First-principles data

| Compound | Symmetry | Method | Remark | Formation energy [eV per atom] | measured |
|---|---|---|---|---|---|
| CoSi | P4/mmm | GGA-PBEsol | - | -0.51 | CoSi (cubic, P213): formation enthalpy -100.5 kJ/mol |
| hexagonal Co<sub>6</sub>ZrSiGe<sub>5</sub> | #187 | GGA-PBE | doubtful: it includes the strain energy of another functional's geometry | -0.36 | - |
| tetragonal Pr<sub>2</sub>ZnO<sub>4</sub> | #139 | GGA-PBEsol | - | -2.82 | - |
| Nb2CSi | Pmmn | PET-OMat-S (machine-learned potential) | - | -0.32 | - |
| trigonal PbZnTe<sub>2</sub> | #156 | PBE+D3 | - | -0.28 | - |
| fluorite-type PtGa<sub>2</sub> | - | GGA-PBEsol | - | -0.60 | - |
| orthorhombic SnSi<sub>2</sub>O<sub>6</sub> | #21 | r²SCAN | doubtful: it includes the strain energy of another functional's geometry | -2.49 | - |
| tetragonal silver antimony ditelluride | #131 | GGA-PBE | - | 0.04 | AgSbTe2 (Fm-3m): formation enthalpy -44.5 kJ/mol (298 K, EMF) |
| monoclinic ScBN<sub>2</sub> | #8 | r²SCAN | doubtful: it includes the strain energy of another functional's geometry | -0.84 | - |
| tetragonal ZnSn<sub>4</sub>S<sub>5</sub> | #139 | SevenNet-l3i5 (machine-learned potential) | - | -0.43 | - |
| rhombohedral Mg<sub>2</sub>Mn<sub>3</sub>AlTe<sub>8</sub> | #166 | r²SCAN | doubtful: it includes the strain energy of another functional's geometry | -0.57 | - |
| tetragonal Mg<sub>2</sub>ZrTiO<sub>6</sub> | #99 | GGA-PBE | doubtful: it includes the strain energy of another functional's geometry | -2.76 | - |
| NaCuAs | P63/mmc | DFT-LDA | - | -0.18 | - |
| trigonal AuCu<sub>2</sub>Cl<sub>3</sub> | #156 | GGA-PBEsol | - | -0.22 | - |
| orthorhombic Ni<sub>2</sub>GeSi | #26 | PET-OMat-S (machine-learned potential) | - | -0.36 | - |
| rhombohedral MgNi<sub>3</sub>CuP<sub>10</sub> | #160 | GGA-PBE | - | -0.13 | - |
| monoclinic LiO<sub>3</sub>Cl | #11 | GGA-PBEsol | - | -0.75 | LiO3Cl (phase not stated): formation enthalpy -87.36 kcal/mol |
| cubic KBaZrNbO<sub>6</sub> | #216 | GGA-PBEsol | - | -3.05 | - |
| VScSe2Te2 | #187 | DFT-LDA | doubtful: it includes the strain energy of another functional's geometry | -0.72 | - |
| tetragonal Ce<sub>3</sub>HfO<sub>8</sub> | #123 | GGA-PBEsol | - | -3.53 | - |
| rhombohedral In<sub>2</sub>PSb | #160 | vdW-DF | - | -0.14 | - |
| rhombohedral AgCo<sub>7</sub>O<sub>8</sub> | #166 | GGA-PBE | - | -0.54 | - |
| TiNbCo4 | Pmma | GGA-PBEsol | - | -0.27 | - |
| monoclinic NiPTe<sub>3</sub> | #12 | rev-vdW-DF2 | - | -0.01 | - |
| rhombohedral In<sub>3</sub>Al<sub>2</sub>PSb<sub>4</sub> | #160 | GGA-PBE | - | -0.14 | - |
| monoclinic Li<sub>3</sub>Co<sub>2</sub>NiO<sub>6</sub> | #12 | GGA-PBEsol | - | -1.52 | - |
| rhombohedral InGa<sub>5</sub>N<sub>6</sub> | #146 | PBEsol+D3 | doubtful: it includes the strain energy of another functional's geometry | -0.68 | - |
| hexagonal MoZrN<sub>2</sub> | #187 | GGA-PBEsol | - | -1.04 | - |
| trigonal HgZnO<sub>2</sub> | #156 | optB88-vdW | doubtful: it includes the strain energy of another functional's geometry | -0.93 | - |
| hexagonal Mo<sub>3</sub>SnS<sub>8</sub> | #187 | GGA-PBEsol | doubtful: it includes the strain energy of another functional's geometry | -0.69 | - |
| trigonal Pb<sub>2</sub>Si<sub>4</sub>C<sub>3</sub>Ge<sub>3</sub> | #156 | rev-vdW-DF2 | - | 0.18 | - |
| orthorhombic In<sub>2</sub>AlAs<sub>2</sub>Sb | #44 | PET-MAD-S 1.6 (machine-learned potential) | - | -0.35 | - |